Compound; System; Functional; Remark; IS energy referenced to the separated reactants, neutral site and gas-phase H₂O [eV]; Energy change from the isolated neutral site and gaseous H₂O to the final state [eV]
regular Ge-O bond adjacent to the GeO₂/Ge(001) interface; 1.4 Å into the amorphous GeO2 from interface 1, total charge 0, reaction: among the atoms of Ge-O + H2O, a step that breaks Ge-O and O-H and forms Ge-O and O-H; r2SCAN+rVV10; "one path at one site in one model; not checked against measurements"; -0.49; -0.24